DFT results

According to transition-state theory on rev-vdW-DF2//r²SCAN+rVV10, MoCl5 adsorbed on aminated monoclinic HfO₂(001) with 3.8 × 10¹⁴ cm⁻² bridging NH₂ and 3.8 × 10¹⁴ cm⁻² bridging OH (lateral cell area: 1.06 nm²) (remark: not checked against measurements; the adsorbed molecule has a nearly broken bond; the slab has a lower form) has an Arrhenius desorption activation energy of the intact molecule at 250 °C of 1.43 eV, a log10 of the first-order rate constant for molecular desorption in s⁻¹ at 150 °C of 1.6, a log10 of the first-order rate constant for molecular desorption in s⁻¹ at 250 °C of 4.9, a log10 of the first-order rate constant for molecular desorption in s⁻¹ at 350 °C of 7.1 and a log10 of the first-order rate constant for molecular desorption in s⁻¹ at 450 °C of 8.6.
At the transition-state theory on ωB97M-V//r²SCAN+rVV10 level, dicobalt hexacarbonyl tert-butylacetylene adsorbed on methylated amorphous SiO2 (a model of SiOCH), with 2.8 Si-CH3 and 1.4 OH per nm² (1.45 nm² cell) (remark: not checked against measurements; its electronic state is in doubt; one patch of a glass that a learned potential made; the slab may have a lower form) shows an Arrhenius desorption activation energy of the intact molecule at 250 °C of 0.71 eV, a log10 of the first-order rate constant for molecular desorption in s⁻¹ at 150 °C of 10.1, a log10 of the first-order rate constant for molecular desorption in s⁻¹ at 250 °C of 11.7 and a log10 of the first-order rate constant for molecular desorption in s⁻¹ at 350 °C of 12.8.